Task: estimate the HSE06 result for ordered ZrBr$_{2.5}$Cl$_{0.5}$ [Amm2].
Answer: computed E$_{g}$^dir 1.07 eV

Task: estimate the r²SCAN+rVV10 result for KSmS2 [R-3m].
Answer: D$_{calc}$ 3.95 g/cm³ and energy relative to competing phases -179 meV atom⁻¹

Task: estimate the HSE06 result for SrPbF6 [R-3].
Answer: computed E$_{g}$^dir 5.87 eV

Q: What does r²SCAN+rVV10 give for Ta$_{2}$CTe$_{2}$ [P$\bar{3}$m1]?
A: The computed band gap is 0.00 eV.

Q: What does r²SCAN+rVV10 give for CsAgF$_{2}$ [P4/nmm]?
A: The average volume per atom is 20.6 Å^3/atom.

Q: What does r2SCAN give for Na$_{5}$LiBi$_{3}$ [Ama2]?
A: The D$_{calc}$ is 4.95 g/cm³, the energy relative to competing phases is 14 meV atom⁻¹, the energy of cohesion is 2.01 eV atom⁻¹ and the electronic density of states at the Fermi level N(E$_{F}$) is 0.22 per eV per atom.

Task: estimate the r²SCAN+U result for BaFeGe$_{2}$O$_{6}$ [C2/c].
Answer: total magnetic moment per atom 0.00 μ_B/atom

Task: estimate the r²SCAN+rVV10 result for Y(OH)$_{3}$·H$_{2}$O [Pmn2$_{1}$].
Answer: computed E$_{g}$^dir 5.23 eV